amorphous InGaZnO4 (cooled at 270 K/ps), In atom (bonded to 5 O; 3.39 Å from the defect) at an O vacancy holding one H (charge +1; as H on metal; the missing O was bonded to 1 In, 1 Ga and 2 Zn; nearest metals Zn at 1.6 Å, In at 2.2 Å, Zn at 2.6 Å, Ga at 3.1 Å and In at 3.4 Å) by r2SCAN meta-GGA (remark: not checked against measurements; a learned potential made the glass; includes a lasting rearrangement of the glass; without the cell's charged background, about 0.2 eV higher per unit of positive charge; with the core hole its sign may differ) => initial-state chemical shift of the In 1s binding energy from its mean in the defect-free film 0.24 eV, initial-state In 1s core-level binding energy shift relative to the same atom in the defect-free structure -0.09 eV
amorphous Si3N4 with 4.3 NH2 and 4.3 NH per nm², reaction C3H8Cl2NSi* + H* → C3H9Cl2NSi at a full inhibitor layer of trichloro(propyl)silane (bound by Si(nPr)Cl3 + H* → SiC3H7Cl2* + HCl; 2.6 per nm²), 1.16 nm² cell by optB88-vdW//r2SCAN+rVV10 (remark: r2SCAN+rVV10 missed its lab check on layers' densities and losses; its edge-sharing tetrahedra may be unusually reactive; one patch of a glass that a learned potential made; other bonds change too; the slab has a lower form) => ΔEr (products adsorbed on the surface) 2.02 eV, ΔE_rxn to the separated products 3.20 eV, energy of desorption of the volatile product 1.18 eV
CuAu-I ordered In₀.₅Ga₀.₅As, Ga_As defect, ordered phase of the alloy, minimum-energy defect configuration at each q by HSE06 hybrid DFT (remark: not checked against measurements) => defect level E(0/-1) − Ev, hydrostatic strain with ΔV/V₀ = -1.5% 0.592 eV, ε(0/-1) − E_VBM at -2% biaxial (001) strain 0.633 eV
single Pd adatom on suspended graphene with one C vacancy, biaxially stretched by 2% by r2SCAN+rVV10 (remark: this method missed its lab check) => binding energy at the most stable site, relative to the free atom (positive = bound) 6.12 eV, transition-state energy relative to the isolated atom, for passage through the sheet -3.56 eV, energy relative to bulk Pd at its deepest site -1.68 eV, relative energy of the pass-through transition state (zero: Pd atom in its bulk) 0.87 eV, energy of the lowest-energy site referenced to the adatom on the pristine sheet -4.48 eV, transition-state energy of through-layer migration, adatom on the pristine layer as reference -1.92 eV
indium zinc oxide (amorphous, 1 In per 3 Zn), Zn atom (bonded to 4 O; 3.02 Å from the defect) at an O vacancy holding two H (charge 0; as two H on metals; the missing O was bonded to 1 In and 3 Zn; nearest metals Zn at 1.9 Å, Zn at 2.1 Å, Zn at 2.2 Å, In at 2.3 Å and Zn at 3.0 Å) by r2SCAN meta-GGA (remark: such values missed their lab check; a learned potential made the glass) => ⁶⁷Zn quadrupolar coupling constant C_Q 9.5 MHz, asymmetry ηQ of the quadrupole coupling tensor 0.81
perovskite-phase SrTiO₃ with 1 calcium substituted for titanium and 1 oxygen vacancy for every 4 formula units, most favorable arrangement found, cell and ions relaxed, space group Cm (No. 8), referred to pseudo-cubic axes a ≤ b ≤ c by DFT-LDA (remark: not checked against measurements; the perovskite cell is partly reconstructed; an anion lies between two sites, so this means little; omits the quantum motion that keeps real SrTiO3 non-polar; includes local shifts around the defects) => average polar displacement of Ti along a 0.175 angstrom, average polar displacement of Ti along b 0.013 angstrom, average Ti polar off-centering along c 0.175 angstrom
InP, Ga_P defect, μ_tot(q = +2) = 2 μB, μ_tot(q = +1) = 3 μB by DD-r2SCAN (remark: one charge is never the lowest (negative U); the same atoms are lower as another defect; the spin is unsure; such values missed their lab check) => effective phonon energy ħΩ in charge state +2, along the +2/+1 configuration coordinate 8 meV, structural relaxation energy of the q = +1 state from the atomic positions of the q = +2 state 0.60 eV, Huang–Rhys factor on the q = +1 potential energy surface, starting from the q = +2 structure 33, effective phonon energy ħΩ in charge state +1, along the +2/+1 configuration coordinate 17 meV, spectral width of the emission at T = 0 K (e⁻ capture, initial q = +2) 0.24 eV
H_i near the SiO₂/Si₀.₇₅Ge₀.₂₅(110) interface, Si₀.₇₅Ge₀.₂₅ coherently strained to Si, 0.6 Å into the Si0.75Ge0.25 from interface 2, bonded to 1 O at charge +1, bonded to 1 Si at charge -1, Fermi level at the VBM of Si0.75Ge0.25, against H2 molecules by HSE06 hybrid DFT (remark: one site in one model; not checked against measurements) => E^f (q = 0) 1.52 eV, E^f (q = -1) 1.81 eV